1H-MoSe2 monolayer, free-standing, with one top-side Se point vacancy and one Fe atom by r2SCAN+rVV10 (remark: not checked against measurements) → Ea for penetration of the sheet from above, from the landing site 2.61 eV, Eb(bottom→top) through the sheet, referenced to the landing site 0.63 eV
1T-TiS2 monolayer, free-standing, with one top-side S point vacancy and one Ir atom by rev-vdW-DF2 on r2SCAN+rVV10 geometries (remark: not checked against measurements; assumes that the spin changes freely) → Ea for penetration of the sheet from above, from the landing site 1.00 eV, Eb(bottom→top) through the sheet, referenced to the landing site 1.61 eV